Calculated properties

RPBE//r2SCAN+rVV10 run on H-covered Si(001)-2×1, reaction BCl3(g) + H* → BCl2* + HCl(g) (exchange with a surface group; the two bonds swap partners) at a surface Ge atom next to Si, 2.36 nm² surface cell (remark: not checked against measurements) finished: E_ads before reaction (negative = bound) = 0.21 eV, reaction energy from separated reactants to separated products = 0.78 eV, ΔE_rxn from the separated reactants to the adsorbed products, prior to desorption = 0.93 eV, desorption energy of the volatile product = -0.16 eV
HSE06-D3(BJ)//r2SCAN+rVV10 run on a-SiO₂ (4.1 F/nm²), etch step (*O)2SiF2 + CF2(g) → (*O)SiF2-CF2-*O (CF2 inserting into the Si-O back bond), 1.45 nm² cell, site where one silicon atom initially has bonds of 1.56 and 1.58 Å to fluorine and 1.60 and 1.61 Å to oxygen and loses the 1.61 Å bond (remark: not checked against measurements; one patch of a glass that a learned potential made; one site of one small amorphous model; the surface is metastable, as it has a lower form) finished: adsorption energy E_ads before reaction (negative = exothermic) = -0.20 eV, ΔE (separated reactants → product) = -0.71 eV, ΔE_rxn (separated reactants → product, best site found) = -0.88 eV